Computed values

Task: estimate the v2-sregTM result for LaGaAsBi (C2221) (at 0.5 GPa).
Answer: calculated band gap E_g 0.00 eV

Task: estimate the PET-OMAD-S+D3(BJ) (machine-learned potential) result for Al5GaN5As (P1).
Answer: volume per atom 12.0 Å³ per atom

Q: What does DFT (r2SCAN) give for Tl2NbO3F (I4mm)?
A: The heat of formation is -2.25 eV per atom.

Task: estimate the DFT (r2SCAN) result for WMo2 (P-1) (P = 15 GPa).
Answer: volume per atom 15.1 Å³ per atom